DFT results

Calculations on an In atom (neighbours O at 2.08, 2.09, 2.11 and 2.12 Å; H at 2.00 Å; nearest metal Zn at 3.13 Å; 2.0 Å from the defect) at an O vacancy holding two H (charge +1; as two H on metals; the missing O was bonded to 2 In and 1 Ga; nearest metals Ga at 1.7 Å, In at 2.0 Å, In at 2.4 Å, Ga at 3.3 Å and Zn at 3.9 Å) in low-density a-InGaZnO₄ model with ρ = 4.75 g·cm⁻³ with r2SCAN (remark: a learned potential made the glass; the structure isn't a minimum in HSE06; this method's Ga and In couplings were 30 to 70% too small in two measured radicals; the isotropic part lacks core polarization; this form is never the stable one in HSE06) yield an isotropic hyperfine interaction with the indium-115 nucleus of -59.9 MHz, a ¹¹⁵In A-tensor principal value (smallest by absolute value) of -59.0 MHz, a ¹¹⁵In hyperfine coupling tensor principal component (intermediate in magnitude) of -59.9 MHz and a ¹¹⁵In hyperfine coupling tensor principal component (largest in magnitude) of -60.7 MHz.